[HSE06 hybrid DFT] SiO2/Si(110) interface, added S atom (bonded to 1 H at 1.34 Å and 1 Si at 2.11 Å with an angle of 95°; 2.8 Å into the amorphous SiO2 from the interface) at a Si dangling bond (backed by two O and one Si) with added SH (charge 0; 2.1 Å into the amorphous SiO2 from the interface) in a stack (remark: one small model of the interface): intrinsic-atomic-orbital (IAO) charge of S (ground state) = -0.28 e
[r²SCAN+rVV10] Be+Hf co-substituted rocksalt GaN (cation-site fractions: 25% Be, 25% Hf), fully relaxed Ga24Be12Hf12N48 supercell, one special quasi-random structure: volume per cation site = 20.34 Å³
[r2SCAN meta-GGA] amorphous In-Ga-Zn oxide (In:Ga:Zn = 1:1:2), O atom (bonded to 1 Ga and 3 Zn; 3.71 Å from the defect) at an O vacancy with one H 4.8 Å away (charge -1; as H on metal; the missing O was bonded to 1 In and 2 Zn; the metals nearest to the vacant site are In at 1.4 Å, Zn at 2.0 Å, Zn at 2.5 Å, Zn at 3.1 Å and Zn at 3.3 Å) (remark: not checked against measurements; a learned potential made the glass; metals trap two of the electrons, and in HSE06 such forms are almost never as stable as charge +1; without the cell's charged background, about 0.2 eV higher per unit of positive charge; with the core hole its sign may differ): initial-state O 1s binding-energy shift (relative to its element's mean in the defect-free film) = 0.56 eV, initial-state O 1s binding-energy shift (relative to the same atom without the defect) = 0.01 eV
[r²SCAN ΔSCF on r²SCAN+rVV10 geometries] fluorinated ZnO(10-10) surface of wurtzite, 11.9 F per nm², Cl atom (bonded to 2 Zn of the surface) of reacted SiH2Cl2 (split into ClFH2Si (with F from the slab, with no bond to the surface) and Cl (on Zn)), at a coverage of 0.75/nm² (remark: not checked against measurements; the surface is metastable, as it has a lower form; other products may be lower): core-level Cl 2p3/2 binding-energy shift (relative to Cl bonded to Si in gaseous SiH2Cl2) = -1.06 eV, initial-state part of the Cl 2p3/2 shift (relative to Cl bonded to Si in gaseous SiH2Cl2) = 0.60 eV, final-state (screening) part of the Cl 2p3/2 shift (relative to Cl bonded to Si in gaseous SiH2Cl2) = -1.66 eV
[r²SCAN on r²SCAN+rVV10 geometries] HfO2(-111) (monoclinic, hydroxylated, 2.3 terminal OH nm⁻² + 2.3 bridging OH nm⁻²), P atom (bonded to 3 Cl) of intact adsorbed PCl3, at a coverage of 0.76/nm² (remark: at best metastable, as a reacted form is lower; less sure, as electrons probably drifted into a level that the hole pulls down): Bader charge of P (with the core hole, counting its charge) = 0.96 e, adsorbate's gain of Bader electrons with the core hole (which overstates the charge transfer) = 0.29
[HSE06 on r²SCAN geometries] amorphous In-Ga-Zn oxide (In:Ga:Zn = 4:2:3), In atom (neighbours O at 2.08, 2.11, 2.15, 2.17 and 2.20 Å; nearest metal Zn at 3.12 Å; 2.37 Å from the defect) at an O vacancy with one H 3.1 Å away (charge 0; as H on metal; the missing O was bonded to 1 In, 1 Ga and 2 Zn; the metals nearest to the vacant site are Zn at 1.9 Å, In at 2.2 Å, In at 2.4 Å, Ga at 2.7 Å and Ga at 3.4 Å) (remark: not checked against measurements; a learned potential made the glass; it may ionize in a larger cell; this method's Ga and In couplings were 30 to 70% too small in two measured radicals; the isotropic part lacks core polarization; this form is never the stable one in HSE06): isotropic ¹¹⁵In hyperfine coupling = 171 MHz, principal ¹¹⁵In hyperfine value (smallest in size) = 167 MHz, principal ¹¹⁵In hyperfine value (middle in size) = 168 MHz, principal ¹¹⁵In hyperfine value (largest in size) = 177 MHz
[rev-vdW-DF2] elementary step MoF6* + B* ⟶ MoF5* + BF* on B-precovered Mo(321) at 16.2 B per nm², slab cell with a surface area of 1.11 nm² (remark: this method missed its lab check on clean surfaces' barriers; the search may have missed a lower arrangement of the layer): activation barrier from the separately adsorbed reactants = 1.18 eV
[r²SCAN+rVV10] Fe_5 cluster on the clean MgO(100) surface, without surface reaction (remark: this method missed its lab check; the flat form isn't level): energy of the heaped or upright form less the flat-lying form = -1.45 eV
[r2SCAN meta-GGA] a-InGaZnO4 (cooling rate 270 K/ps), In atom (with a share of the trapped electrons; neighbours O at 2.08, 2.10 and 2.23 Å; nearest metal Zn at 2.66 Å; 1.57 Å from the defect) at an O vacancy with one H 3.5 Å away (charge -1; as H on metal; the missing O was bonded to 1 In and 3 Zn; the metals nearest to the vacant site are In at 1.6 Å, In at 1.8 Å, Zn at 2.0 Å, Zn at 3.6 Å and In at 3.9 Å) (remark: such values missed their lab check, which had only other elements; a learned potential made the glass; metals trap two of the electrons, and in HSE06 such forms are almost never as stable as charge +1; includes a lasting rearrangement of the glass): quadrupole coupling C_Q of ¹¹⁵In = 333 MHz, field-gradient asymmetry η = 0.83
[DFT (PBEsol)] α-cristobalite SiO2(101) surface with 4.9 single silanol groups per nm², band of the torsion of OH bonded to Hf (mixed with the antisymmetric Zr-Cl stretch of Cl bonded to Zr; one mode per cell) at the reacting site after the step Hf-O-H* + ZrCl4 → Hf-O-ZrCl3* + HCl (earlier: HfCl4 binds at O-H and loses Cl as HCl, then H2O replaces the grafted group's Cl with OH, releasing HCl (three times)), 1.6 nm² per periodic cell (remark: not checked against measurements; the product may have lower forms; less sure, as it couples to atoms that were held; rough, from few k-points): infrared intensity (per cell, summed over both in-plane directions) = 27 km/mol
[rev-vdW-DF2//r²SCAN+rVV10] LiF(100), ligand transfer F* + SiI4 → I* + SiFI3, which hands I to a top Li atom (originally bonded to 5 F), 1.18 nm² cell (remark: r2SCAN+rVV10 missed its lab check on barriers; the product has a lower form): overall barrier (largest rise from any state to a later one, desorption included) = 1.56 eV
[transition-state theory on RPBE//r²SCAN+rVV10] amorphous Si3N4 surface terminated with 4.3 NH2 and 4.3 NH per nm², etch step (*N)3Si(OH) + H2O(g) → (*N)2Si(OH)2 + *NH (H2O breaking the Si-N back bond), Si center, neighbors before reaction O (1.65 Å), N (1.73 Å), N (1.78 Å) and N (1.79 Å), scission of the 1.79 Å bond, 1.16 nm² cell (remark: r2SCAN+rVV10 missed its lab check on barriers; its edge-sharing tetrahedra may be unusually reactive; one patch of a glass that a learned potential made; one site of one small amorphous model; the surface is metastable, as it has a lower form): log10 of the rate of crossing the barrier in s⁻¹ (from the gas at 1 Torr, per free site, 250 °C) = -6.7, log10 of the rate of crossing the barrier in s⁻¹ (from the gas at 1 Torr, per free site, 600 °C) = -3.6, log10 of the rate constant of crossing the barrier in s⁻¹ (from the adsorbed state, 25 °C) = -5.2, log10 of the rate constant of crossing the barrier in s⁻¹ (from the adsorbed state, 250 °C) = 2.3
[r²SCAN on HSE06 geometries] monoclinic gallia, Fe_Ga–Zr_Ga, charge +1, spin 5/2, on the Ga site with 6 O at a mean 2.00 Å and the Ga site with 6 O at a mean 2.00 Å, about C1 symmetry, nucleus: Fe with 6 O at 1.92 to 2.18 Å, part of the defect and with the most spin: net spin on the atom (in its Voronoi cell) = 4.192 electrons
[HSE06 ΔSCF on r²SCAN geometries] α-aluminium oxide (R-3c), Mg_Al–N_O, charge +2, atom: N with 2 O at 1.49 to 1.50 Å, 2 Al at 2.09 to 2.20 Å and 1 Mg at 2.13 Å, part of the defect (remark: such values missed their lab check): core-level N 1s binding-energy shift (relative to N on O's site at charge -1) = 8.37 eV
[r²SCAN+rVV10 with HSE06 band edges] GaAlSb2 (P-4m2), Pd on Al's site, an ordered alloy (remark: a further charge may be stable): highest stable charge = 0.00 e
[RPBE on r²SCAN geometries] ruthenium monosilicide (Pm-3m), interstitial Ta diffusion (remark: not checked against measurements; a lower path may be missing): migration barrier (in all three dimensions) = 2.47 eV, solution energy at the highest saddle (against bulk Ta) = 8.84 eV, migration barrier as a true interstitial, never resting on a host atom's site = 1.10 eV
[DFT (PBEsol)] ruthenium metal (P63/mmc), randomly distributed Ni_Ru substitutional defects, 12.0 for every 100 atomic sites of the perfect crystal: shortest distance from Ni to the nearest Ni = 2.56 Å, shortest distance from Ni to the nearest Ru = 2.55 Å, shortest distance from Ru to the nearest Ru = 2.56 Å
[HSE06 on r²SCAN geometries] a-InZnO (In:Zn = 1:2), O atom (bonded to 3 In; 3.57 Å from the defect) at an O vacancy (charge +2; the missing O was bonded to 3 In and 1 Zn; nearest metals In at 2.2 Å, Zn at 2.2 Å, In at 2.5 Å, In at 2.5 Å and Zn at 3.2 Å) (remark: such values missed their lab check; a learned potential made the glass; includes a lasting rearrangement of the glass): quadrupole coupling C_Q of ¹⁷O = 5.20 MHz
[r²SCAN + one-dimensional multiphonon theory with HSE06 coupling] 4H-SiC (P63mc), Cl on C's site next to a vacancy of Si, on the hexagonal site of C and the quasi-cubic site of Si, net spin 2 μB at charge +1 and 1 μB at charge 0 (remark: the spin is unsure; other routes probably dominate; such values missed their lab check badly, and real capture can be far faster): direct multiphonon capture cross-section at 300 K (hole capture at charge 0) = 1.9e-19 cm²
[LAK on r²SCAN geometries] amorphous In-Ga-Zn oxide (In:Ga:Zn = 10:1:1), In atom (bonded to 5 O; 3.16 Å from the defect) at an O vacancy holding one H (charge -1; as H on metal; the missing O was bonded to 4 In; nearest metals In at 2.0 Å, In at 2.5 Å, In at 2.5 Å, Ga at 2.7 Å and In at 3.2 Å) (remark: such values missed their lab check, which had only other elements; a learned potential made the glass; it may ionize in a larger cell; metals trap two of the electrons, and in HSE06 such forms are almost never as stable as charge +1; includes a lasting rearrangement of the glass): quadrupole coupling C_Q of ¹¹⁵In = 318 MHz
[r²SCAN+rVV10] adsorbate-free Cu (111) facet, Sn atom (in H2Sn; bonded to 2 H, and to 3 Cu of the surface) of reacted SnH4 (split into H2Sn (on Cu) and 2 × H (on Cu)), at a coverage of 1.14/nm² (remark: other products may be lower): bond length Sn-H = 1.72 Å, shortest bond length Sn-Cu (to the surface) = 2.59 Å, longest bond length Sn-Cu (to the surface) = 2.62 Å, height above the adsorbate-free surface's top heavy atom = 2.1 Å
[HSE06-D3(BJ)//r²SCAN+rVV10] otherwise clean GaAs(110) surface, reaction CH3* + H* → CH4(g) (recombinative desorption) at two top atoms that face each other across a trough (Ga-CH3 and As-H), in-plane supercell area 1.35 nm² (remark: not checked against measurements): reaction energy (to the separated products) = -0.53 eV, reaction energy (to the adsorbed products, before desorption) = -0.76 eV, desorption energy of the gaseous product = 0.23 eV
[r²SCAN+rVV10//rev-vdW-DF2] the reaction Rh(EtCp)(cod)* → Rh(cyclo[CH2CH2CHCHCH2CHCHCH])(EtCp)* + H* on Rh(211) precovered with 7.9 O per nm², 1.78 nm² cell, cod: 1,5-cyclooctadiene (remark: the same calculation in rev-vdW-DF2 missed its lab check on clean surfaces' barriers; the layer rearranges into a higher form than its reference, and a lower one may exist; the slab's lower magnetic state isn't used; it binds differently on the clean surface): energy of the transition state less that on the clean surface, both relative to the gas = 2.30 eV
[DFT (PBEsol)] O diffusion along the coincidence interface of Ru(0001) with Si-terminated 3C-SiC(111), 4:3 lattice match, 30° rotation, strains of 1.4% and 1.4% in SiC (remark: the same calculation in r2SCAN missed its lab check; an idealized interface): energy of the substitutional O above the most stable state of O there = 0.63 eV, energy of the interstitial O above the most stable state of O there = 0.00 eV
[HSE06 on r²SCAN geometries] amorphous multicomponent oxide with In, Ga and Zn cations in a mole ratio of 3:2:1, O atom (neighbours Ga at 1.88 Å (which has 4 O), Ga at 1.90 Å (5 O), In at 2.41 Å (6 O), In at 2.43 Å (5 O); 2.47 Å from the defect) at interstitial H (charge -1; as H on metal; nearest metals In at 1.8 Å, Ga at 1.9 Å, Ga at 2.3 Å, In at 2.6 Å and Ga at 3.7 Å) (remark: such values missed their lab check; a learned potential made the glass; usually not the lowest form at this charge; includes a lasting rearrangement of the glass): quadrupole coupling C_Q of ¹⁷O = 3.73 MHz, field-gradient asymmetry η = 0.27
[rev-vdW-DF2] an adatom of Ni on free-standing monolayer MoS2 (2H) under 2% biaxial tension (remark: not checked against measurements): formation energy when neutral (from fcc Ni) = 1.37 eV
[rev-vdW-DF2 + harmonic transition-state theory] inward transport of atomic oxygen at the TaSi2 (10-12) facet terminated by silicon, O overlayer of areal density 9.8 nm⁻² (10 atoms per cell), most weakly held atom penetrating from its optimal site no more than 2.15 Å beneath the surface to its optimal site 2.15 to 4.3 Å beneath it, remainder left adsorbed (remark: not checked against measurements; the saddle leads to a state with a displaced host atom): log10 of the rate constant in s⁻¹ (200 °C) = -27.8, log10 of the rate constant in s⁻¹ (300 °C) = -20.7, log10 of the rate constant in s⁻¹ (400 °C) = -15.7
[HSE06 on r²SCAN+rVV10 geometries] tetragonal (P42/nmc) HfO2 with In on 6.25% of the cation sites and compensating vacancies on 1.56% of the O sites, clamped to the polar phase's (001) plane at 0% biaxial strain, in its own lowest orientation, one quasi-random Hf30In2O63 cell (remark: the same calculation in r2SCAN+rVV10 missed its lab check; the tetragonal cell is distorted, and is tetragonal only on average): energy relative to the polar Pca21 film = 47.6 meV per formula unit
[rev-vdW-DF2] CH2 on CH2CHCH2-precovered Ir(111) (2.9 CH2CHCH2/nm²), slab cell with a surface area of 1.03 nm²: net Bader charge on the adsorbate = -0.27 e, work function change on adsorption = 0.01 eV, highest harmonic wavenumber of the adsorbate = 2945 cm-1
[r²SCAN+rVV10] N-Si2Ga dangling bond near the polar Al0.25Ga0.75N/Si3N4 interfaces, 1.4 Å into the amorphous Si3N4 from interface 1, the metal face, (0001), of Al0.25Ga0.75N against Si3N4, total charge 0, reaction: N-H + H′2 → N-H′ + HH′ (remark: one path at one site in one model; more than one step, with one saddle converged; not checked against measurements): forward barrier = 1.64 eV, reverse barrier = 1.64 eV
[HSE06 hybrid DFT] wurtzite GaN (P63mc), S on N's site next to a vacancy of Ga, charge 0, spin 1, about C1 symmetry, nucleus: Ga with 4 N at 1.92 to 1.95 Å, 1.94 Å from the atom with the most spin (remark: the isotropic part lacks core polarization): principal ⁶⁹Ga hyperfine value (smallest in size) = -44.8 MHz, principal ⁶⁹Ga hyperfine value (middle in size) = -48.6 MHz, principal ⁶⁹Ga hyperfine value (largest in size) = -50.5 MHz
[LAK] Ti site occupied by Si in a stack of amorphous HfO2 between two TiN(001) contacts, site in the electrode's interface layer (interface 1), CN(N) = 5, CN(O) = 1, 8.6×10¹³ cm⁻² (remark: one site in one model; not checked against measurements): formation energy at the electrode's Fermi level (against Si and hcp Ti) = 3.93 eV